- VHf<sub>4</sub>C<sub>5</sub> [No. 166], with the lattice vectors of Ta<sub>4</sub>VC<sub>5</sub>: DFT (PBE) density of states within about 0.2 eV of the Fermi level 0.272 states/eV per atom
- Sc2InGaO6 [R3], R3 order with 62% unlike pairs: DFT (PBE) energy of formation -2.57 eV per atom